Simulation summary

MgPd5Se (P4/mmm) by DFT (r2SCAN) => ρ_calc 9.44 g/cm3, energy above the convex hull of competing phases -14 meV atom⁻¹, cohesive energy 3.97 eV per atom, DOS at E_F 0.35 per eV per atom
cubic hafnium tungstate (HfW₂O₈) (P2₁3) by DD-r2SCANH with spin-orbit coupling => bandgap difference (lowest direct − fundamental, DD-r2SCANH) 0.07 eV
rhombohedral Mo₃Te₄ (R-3) by DFT (r2SCAN) => calculated E_g 0.00 eV; vs measured: band gap 0 eV (hR15, a metal, no gap)
pyrochlore yttrium dititanate (Fd-3m) by hybrid DFT (HSE06) => net magnetization 0.00 Bohr magnetons per atom
Tl6Si2O7 (P-3) by r2SCAN+rVV10 => net magnetization 0.00 Bohr magnetons per atom
cubic copper (Cu) (Fm-3m) by DFT (r2SCAN) => bulk modulus K 163 GPa; vs measured: bulk modulus 140 GPa (cold-drawn)
tetragonal magnesium tantalate (MgTa₂O₆) (P4₂/mnm), (110) slab by HSE06, as a correction to r2SCAN => electron affinity χ calculated with HSE06 4.18 eV, ionization energy (HSE06) 8.64 eV
GaAlAsP (R3m), interstitial C by r2SCAN, against HSE06's band edges => depth of the donor charge transition level from the CBM 1.64 eV, acceptor level above the VBM 1.72 eV, trap depth of the deepest defect level, relative to the nearest band edge 0.46 eV